Simulation summary

Q: What does r2SCAN give for a neutral native gallium interstitial (Ga_i) in Ga4BNP4 [Cm] (supercell size: 30 atoms)?
A: The computed widest gap in the density of states around EF is 0.504 eV and the computed energy of the lowest unoccupied state relative to the highest occupied state is 0.000 eV.

Q: What does PBEsol give for CoNiIn6 [Pmn21]?
A: The mixing enthalpy with respect to P42/mnm CoIn3 and P42/mnm NiIn3 is 1.853 meV atom⁻¹.

Task: estimate the LDA result for La2FeZnC [P4/mmm].
Answer: N(E) within ~0.4 eV of EF 0.727 states/eV per atom

Q: What does LDA give for selenium substituting for bromine (Se_Br) in KIBr2 [R-3m] (site fraction 1/14) (remark: doubtful: it includes the strain energy of another functional's geometry)?
A: The ΔE_sub is 2.06 eV.

Q: What does r2SCAN give for silicon substituting for phosphorus (Si_P) in GaIn3PSb3 [P1] (site fraction 1/4)?
A: The computed widest gap in the density of states around EF is 0.217 eV and the computed energy of the lowest unoccupied state relative to the highest occupied state is 0.000 eV.

Q: What does HSE06 give for PtNiLa2O6 [P2_1/c]?
A: The largest single-site spin moment (m_max) is 1.718 μ_B.

Q: What does r2SCAN+SOC give for EuFeO3 [Pnma] (remark: not the ground state)?
A: The N(E) within ~0.4 eV of EF is 0.705 states/eV per atom, the largest single-site spin moment (m_max) is 6.142 μ_B and the maximum absolute site-resolved orbital moment m_orb is 0.427 μ_B.

Task: estimate the PBEsol result for the (11-20) surface of Ti4C2SbP [P-6m2] (6.3 Å film).
Answer: surface energy γ 2.23 J m⁻²

Q: What does mBEEF give for Sb substituting for Sn (site 2 of 3) in Ba2Rh3IrSn4 [P-4m2] (1 in 16)?
A: The N(E) within ~0.4 eV of EF is 0.606 states/eV per atom.

Task: estimate the PET-MAD-S 1.6 (machine-learned potential) result for a neutral vacancy on the rhodium sublattice (V_Rh) in Ga5Rh2 [P-1] (Ga-rich limit, 28-atom supercell).
Answer: defect formation enthalpy ΔHf 0.34 eV

Q: What does r2SCAN give for iridium substituting for rhodium (Ir_Rh) in Rh2CrSe4 [P-1] (site fraction 1/8)?
A: The unit-cell edge length a is 3.678 Å, the lattice constant b is 6.518 Å, the cell parameter along the c axis is 6.692 Å, the mean distance between the dopant and its 7 nearest neighbours is 2.578 Å and the ΔV/V (per-atom volumes) is 0.264 %.

Q: What does r2SCAN give for neutral niobium on the tantalum site (Nb_Ta) in W3Nb2TaC3 [P3m1] (36-atom cell, chemical potentials of the pure elements)?
A: The defect formation enthalpy ΔHf is 0.11 eV.